Formula  Symmetry  Case  Theory  Result
ordered SnS₁.₂₅Se₀.₅Te₀.₂₅  Cm  P on the Se site, 1 in every 4 substituted  GGA-PBE  substitutional energy 1.62 eV
(0 0 1)-oriented monoclinic ZnWO₄ surface  -  7.5 Å thick  GGA-PBEsol  electron affinity (EA) 5.04 eV
CSi3  R3m  (11-20) surface, 10.0 Å film  GGA-PBE  work function Φ 4.62 eV
Co2NiSi6  Immm  (100) surface, 5.7 Å film  GGA-PBE  DOS near EF (about ±0.2 eV) 0.493 states/eV per atom